{"compound": "substrate-free HfO2 film 6 cation layers thick, cut parallel to the (001) plane of the monoclinic P21/c crystal", "system": "2×1 cell, bare, 1 Be_Hf + 1 V_O per 53 Å² cell, dopants in the second cation layer", "method": "r²SCAN+rVV10", "remark": "not checked against measurements", "ΔE_sol per Be, B4 BeO → m-HfO2 [eV per Be]": 1.949, "E_vac offset change vs. undoped film (dopant-side face − far face) [eV]": 0.49}